Calculated properties

B2GP-PLYP-D3(BJ)//ωB97X-D3(BJ) run on gas-phase dissociative electron attachment e⁻ + Cu(MeCp)2 → Cu(MeCp) + MeCp⁻ (remark: not checked against measurements) finished: thermodynamic threshold energy at 0 K = 0.05 eV